Calculated properties

- bare anatase TiO2(101), ordered monolayer of the carboxylic acid C19H38O2 (R-COOH → RCOO* + H*, R = octadecyl, H* on a surface anion), 3.45 molecules per nm², 2 per cell: rev-vdW-DF2 (remark: this kind of calculation missed its lab check) d_SAM (top uncoated-surface atom to top adsorbate atom, excl. H) 16.1 Å
- Σ77 (645)[11-2] symmetric tilt grain boundary in CsCl-type RhAl: LAK + Landauer transport (remark: the same calculation in r2SCAN missed its lab check on pure metals' clean boundaries) specific resistance (resistance × area) 3.27 fΩ m², ⟨R⟩, average electron reflection probability 57.0 %, G/A (Landauer) 0.1745 ×10¹⁵ S/m²
- clean (111) surface of copper in comparison with amorphous SiO₂ bearing 4.1 OH per square nanometer, initial uptake of (cyclopentadienyl)tris(dimethylamido)hafnium after the inhibitor butanethiol (100 Pa; a layer with a one-molecule gap in each cell wherever it stays), precursor partial pressure 10 Pa: transition-state theory on optB88-vdW//r2SCAN+rVV10 (no better than guessing on published processes) (remark: r2SCAN+rVV10 missed its lab check on sticking probabilities; first steps on ideal surfaces, not a film's selectivity; one patch of a glass that a learned potential made; the slab has a lower form; this approach missed its lab check on selectivity; uptake on Cu(111) is rough) lg of the substrate-to-substrate uptake rate ratio, Cu(111) divided by SiO₂, T = 150 °C -23.4, lg of the substrate-to-substrate uptake rate ratio, Cu(111) divided by SiO₂, T = 250 °C -20.2
- rutile SnO₂ (#136), substitutional Sb on the Sn site next to a Sn-site vacancy, charge -3, atom: O with 1 Sb at 1.89 Å and 1 Sn at 1.97 Å, 1.9 Å from the defect: DFT-r2SCAN net Bader charge on O in the ground state -1.24 e, Δq_Bader(O) relative to the pristine bulk 0.05 e
- the gas-phase reaction ZrCl3(OSiH3) → ZrCl3 + OSiH3: a collision-limit estimate on ωB97M(2)//PBE0-D3(BJ) (remark: not checked against measurements) log10 of an upper bound on the high-pressure rate constant in s⁻¹ at 200 °C -42.7, log10 of an upper bound on the high-pressure rate constant in s⁻¹ at 300 °C -32.0, log10 of an upper bound on the high-pressure rate constant in s⁻¹ at 400 °C -24.5
- dissociation of SiCl₃N(C(CH₃)(NCH(CH₃)₂))(CH(CH₃)₂)* into iPr-amd* and SiCl₃* on Si-terminated CoSi₂(111), iPr-amd: N,N'-diisopropylacetamidinate: rev-vdW-DF2 (remark: this method missed its lab check; a lower path, on which other bonds change too, may exist) apparent activation energy relative to the gas-phase reactant 1.82 eV
- peroxy linkage formed by self-trapped holes (charge state +2) in an amorphous oxide of In and Ga in the atomic ratio 3:1, on atoms within a few Å of an O site at the VBM, initial O–In bond lengths 2.02, 2.05 and 2.10 Å: DFT-HSE06 (remark: a learned potential made the glass; not checked against measurements, and a related check on crystals missed; a single hole may be bound too weakly; one site in one model) effective Hubbard correlation energy U of the defect -0.81 eV
- amorphous phase of In-Ga-Zn-O with 1:1:4 cation stoichiometry, O atom (neighbours Ga at 1.90 Å (which has 5 O), In at 2.10 Å (6 O), Zn at 2.11 Å (4 O), Zn at 2.20 Å (4 O); 2.79 Å from the defect) at an O vacancy (charge 0; the missing O was bonded to 1 Ga and 3 Zn; nearest metals Zn at 1.5 Å, Ga at 1.6 Å, Zn at 2.2 Å, Zn at 2.6 Å and Zn at 2.8 Å): DFT-r2SCAN (remark: not checked against measurements; a learned potential made the glass; includes a lasting rearrangement of the glass; with the core hole its sign may differ) initial-state O 1s binding energy relative to the average for oxygen in the defect-free film 0.06 eV, initial-state chemical shift of the O 1s XPS binding energy from the same atom's defect-free value 0.44 eV
- gas-phase dissociative electron attachment e⁻ + Si(nPr)F3 → SiF3⁻ + nPr: ωB97M-V//ωB97X-D3(BJ) (remark: not checked against measurements) reaction threshold energy from thermochemistry at 0 K 1.72 eV
- unsupported orthorhombic GeO₂(110) film (α-PbO₂ type, Pbcn, 3 cation layers), Miller indices referred to a 4.3 × 5.3 × 4.8 Å cell, clean surface: r2SCAN+rVV10 (remark: not checked against measurements) average cation Bader charge in cation layer 1 from the surface (averaged over both surfaces) 2.52 e, average cation Bader charge in cation layer 2 from the surface (averaged over both surfaces) 2.59 e
- gaseous NClBr, name: bromochloronitrogen: ωB97M-V//ωB97X-D3(BJ) N 2p character of the orbital vacated on vertical ionization 54 %, Br 4p character of the orbital vacated on vertical ionization 23 %, Cl 3p character of the orbital vacated on vertical ionization 21 %, root-mean-square (RMS) radius of the orbital from which the electron is removed in vertical ionization 1.6 Å
- wurtzite AlN with Mg on 25% of the cation sites and Mo on 8.33% of the cation sites, stress-free, one quasi-random Al32Mg12Mo4N48 cell: r2SCAN+rVV10 effective number of nearest neighbors of N 3.7, mean bond distance of N to its bonded neighbours 1.914 Å